{"compound": "ZrPd3", "space_group": "I4/mmm", "method": "r2SCAN", "unit cell dimension a [angstrom]": 4.001, "c-axis length [angstrom]": 8.076, "density ρ [g/cm^3]": 10.55, "mean nearest-neighbor separation [angstrom]": 2.829, "shortest interatomic distance [angstrom]": 2.829}
{"compound": "Mg4GaSn5", "space_group": "P4/mmm", "method": "PBEsol", "density of states N(E) averaged over approximately EF ± 0.2 eV [states/eV per atom]": 0.423}
{"compound": "HfSn2S2TeSe3", "space_group": "Cm", "method": "rev-vdW-DF2", "mean bond length at the Se site for 3-fold coordination [angstrom]": 2.735, "mean bond length at the Te site for 3-fold coordination [angstrom]": 2.973}
{"compound": "Pd3Au2In3", "space_group": "P63/mcm", "system": "substitutional platinum impurity at the gold site (Pt_{Au}), 1 of 8 replaced", "method": "r2SCAN", "unit cell dimension a [angstrom]": 7.956, "c-axis length [angstrom]": 5.479, "average distance from the impurity site to the 8 nearest atoms [angstrom]": 2.871, "relative variation of the volume per atom [%]": -0.390}